{"compound": "gaseous InO2⁺", "system": "singlet, cation of: indium dioxide", "method": "ωB97X-D3(BJ)", "remark": "a ground state's spin is unsure", "ω_1 (harmonic, 4 modes in ascending order) [cm-1]": 145, "ω_2 (harmonic, 4 modes in ascending order) [cm-1]": 146, "ω_3 (harmonic, 4 modes in ascending order) [cm-1]": 611, "ω_4 (harmonic, 4 modes in ascending order) [cm-1]": 730}
{"compound": "β-Si₃N₄", "space_group": "P6₃/m", "system": "silicon-site carbon neighboring nitrogen-site oxygen (C_Si–O_N), charge -1, C1 symmetry, local vibrational mode: the 2nd highest of 2, mainly a stretch of Si-C, in a phonon gap", "method": "HSE06 at r²SCAN's lattice", "remark": "its lab check passed, but had no case like this; may lie within the host's longitudinal optical band", "harmonic frequency [cm-1]": 763}
{"compound": "(110)-oriented silicon with hydrogen surface termination outside the reaction site", "system": "band of the Si-N stretch of NH2 bonded to Si (mixed with the motion of the slab's own bonds; one mode per cell) at the reacting site after the step NH3(g) → NH2* + H* (at two bonded surface atoms (bare Si and bare Si)), A_cell = 1.3 nm²", "method": "rev-vdW-DF2", "remark": "the product may have lower forms", "harmonic vibrational frequency [cm-1]": 796}
{"compound": "alpha-quartz SiO₂", "system": "silicon-site aluminum neighboring the lithium interstitial (Al_Si–Liᵢ), charge 0, C2 symmetry, local vibrational mode: the only one, mostly of atoms other than the defect's Al, in a phonon gap", "method": "HSE06 at r²SCAN's lattice", "remark": "its lab check passed, but had no case like this", "harmonic frequency [cm-1]": 1027}
{"compound": "gaseous FeO(OH)⁻", "system": "quintet, anion of: hydroxooxoiron", "method": "ωB97X-D3(BJ)", "ω_1 (harmonic, 6 modes in ascending order) [cm-1]": 142, "ω_2 (harmonic, 6 modes in ascending order) [cm-1]": 150, "ω_3 (harmonic, 6 modes in ascending order) [cm-1]": 524, "ω_4 (harmonic, 6 modes in ascending order) [cm-1]": 552, "ω_5 (harmonic, 6 modes in ascending order) [cm-1]": 846, "ω_6 (harmonic, 6 modes in ascending order) [cm-1]": 3913}
{"compound": "AlN(0001) with 0.75 ML OH and 0.25 ML H₂O on the top-layer Al atoms", "system": "band of the bend of OH bonded to Al (mixed with the Al-O stretch of OH bonded to Al; torsion of OH2 bonded to Al; the lower in wavenumber of 2 such; 7 modes per cell), A_cell = 1.0 nm²", "method": "r²SCAN+rVV10", "remark": "the slab has an unscreened polarization field; noisy force constants", "intensity-weighted band center in the harmonic approximation [cm-1]": 803, "vibrational wavenumber in the harmonic approximation with hydrogen exchanged for deuterium [cm-1]": 634}
{"compound": "a-InGaZnO₄ surface at a coverage of 6.9 OH/nm²", "system": "band of the bend of OH bonded to Ga and In (the highest in wavenumber of 3 such; one mode per cell), A_cell = 1.2 nm²", "method": "rev-vdW-DF2", "remark": "such values missed their lab check in r2SCAN+rVV10; one small patch, and a learned potential made the glass", "harmonic vibrational frequency [cm-1]": 1044}
{"compound": "H:Si₀.₅Ge₀.₅(100)-2×1 with both atoms of every dimer singly H-terminated", "system": "gain peak (mostly the antisymmetric deformation of CH3 bonded to N) in the infrared difference spectrum (after less before, reacting groups only, field normal to the surface, 20 cm-1 line width) of the step Si-H* + Hf(NMe2)4 → Si-Hf(NMe2)3* + HNMe2, A_cell = 1.2 nm²", "method": "r²SCAN+rVV10", "remark": "one random arrangement of the alloy; the product may have lower forms", "harmonic vibrational frequency [cm-1]": 1466}
{"compound": "monoclinic HfO2", "space_group": "P21/c", "system": "interstitial N, charge +2, C1 symmetry, local vibrational mode: the highest of 2", "method": "RPBE at r²SCAN's lattice", "remark": "its lab check passed, but had no case like this", "harmonic frequency [cm-1]": 1058}
{"compound": "hafnon (HfSiO₄)", "system": "silicon-site phosphorus (P_Si), charge +1, D2d symmetry, local vibrational mode: the only one", "method": "RPBE at r²SCAN's lattice", "remark": "its lab check passed, but had no case like this; may lie within the host's longitudinal optical band", "harmonic frequency [cm-1]": 1126}
{"compound": "2H-WSe₂", "space_group": "P6₃/mmc", "system": "hydrogen interstitial neighboring the hydrogen interstitial (Hᵢ–Hᵢ), 2H polytype, at the measured lattice, charge 0, Ci but nearly C2h symmetry, local vibrational mode: the 4th highest of 5, mainly a rattling of the whole H2 molecule", "method": "r²SCAN", "harmonic frequency [cm-1]": 617, "harmonic vibrational frequency of the doubly deuterated defect (both H → D) [cm-1]": 444}
{"compound": "diamond-cubic Ge", "space_group": "Fd-3m", "system": "C on Ge's site next to interstitial H, at the measured lattice, charge -1, C3v symmetry, local vibrational mode: the 2nd highest of 4, a bend or wag of H across its bond to C, 2-fold degenerate", "method": "GGA-PBEsol", "harmonic frequency calculated in the 64-atom host supercell with one k-point [cm-1]": 1001}
{"compound": "hydroxylated bixbyite-type In₂O₃(111) (3.4 bridging OH nm⁻²)", "system": "band of the O-H stretch of OH bonded to two In (3 modes per cell), A_cell = 1.8 nm²", "method": "r²SCAN+rVV10", "remark": "such values missed their lab check in r2SCAN+rVV10", "intensity-weighted band center in the harmonic approximation [cm-1]": 3802, "anharmonic frequency (Morse estimate) [cm-1]": 3614, "vibrational wavenumber in the harmonic approximation with hydrogen exchanged for deuterium [cm-1]": 2768}
{"compound": "β-Ga₂O₃", "system": "oxygen-site carbon neighboring oxygen-site nitrogen (C_O–N_O), charge -1, at a 3-fold site of O, C1 but nearly Cs symmetry, local vibrational mode: the highest of 2", "method": "r²SCAN", "remark": "its lab check passed, but had no case like this; may lie within the host's longitudinal optical band", "harmonic frequency [cm-1]": 836, "harmonic frequency ω with nitrogen-15 substituted for the defect's nitrogen-14 atom [cm-1]": 832}
{"compound": "gaseous GeClI", "system": "name: chloroiodogermylene", "method": "ωB97X-D3(BJ)", "ω_1 (harmonic, 3 modes in ascending order) [cm-1]": 123, "ω_2 (harmonic, 3 modes in ascending order) [cm-1]": 260, "ω_3 (harmonic, 3 modes in ascending order) [cm-1]": 409}
{"compound": "diamond(100)-(2×1), with one H on each dimer atom", "system": "band of the C-H stretch of CH bonded to three C (mixed with the motion of the slab's own bonds; 16 modes per cell), A_cell = 1.0 nm²", "method": "GGA-PBEsol", "intensity-weighted band center in the harmonic approximation [cm-1]": 2957}
{"compound": "wurtzite ZnO", "system": "zinc-site copper neighboring the hydrogen interstitial (Cu_Zn–Hᵢ), charge 0, Cs symmetry, local vibrational mode: the 2nd highest of 4, a bend or wag of H across its bond to O", "method": "RPBE at r²SCAN's lattice", "harmonic frequency [cm-1]": 819}
{"compound": "hydroxyl-covered (0001) face of alpha-Al₂O₃ with 15.3 bridged OH groups/nm²", "system": "band of the Al-O stretch of OH bonded to two Al and Hf (mixed with the motion of the slab's own bonds; bend of OH bonded to two Al; the lower in wavenumber of 2 such; one mode per cell) at the reacting site after the step O-H* + O-HfCl3* → (O)2HfCl2* + HCl (earlier: HfCl4 binds at O-H and loses Cl as HCl), A_cell = 1.4 nm²", "method": "GGA-PBEsol", "remark": "such values missed their lab check in r2SCAN+rVV10; the product may have lower forms; less sure, as it couples to atoms that were held", "harmonic vibrational frequency [cm-1]": 597}
{"compound": "4H-SiC(0001) slab with one H adsorbed on every first-layer Si atom", "system": "band of the skeletal bend at Mo bonded to Cl, two O and Si (mixed with the Mo-Cl stretch of Cl bonded to Mo; one mode per cell) at the reacting site after the step Si-H* + MoO2Cl2 → Si-MoO2Cl* + HCl, A_cell = 1.0 nm²", "method": "r²SCAN+rVV10", "remark": "the product may have lower forms", "harmonic vibrational frequency [cm-1]": 345, "vibrational wavenumber in the harmonic approximation with hydrogen exchanged for deuterium [cm-1]": 344}
{"compound": "clean Ru(0001) surface", "system": "band of the wag of CH2 bonded to C and S (mixed with the rock of CH3 bonded to C; one mode per cell) at the reacting site after the step EtSH → SEt* + H* (EtSH dissociates at a bond to H), A_cell = 1.0 nm²", "method": "GGA-PBEsol", "remark": "such values missed their lab check in r2SCAN+rVV10; the product may have lower forms", "harmonic vibrational frequency [cm-1]": 1180}
{"compound": "gaseous RuClBr", "system": "name: bromochlororuthenium", "method": "ωB97X-D3(BJ)", "ω_1 (harmonic, 4 modes in ascending order) [cm-1]": 54, "ω_2 (harmonic, 4 modes in ascending order) [cm-1]": 56, "ω_3 (harmonic, 4 modes in ascending order) [cm-1]": 269, "ω_4 (harmonic, 4 modes in ascending order) [cm-1]": 408}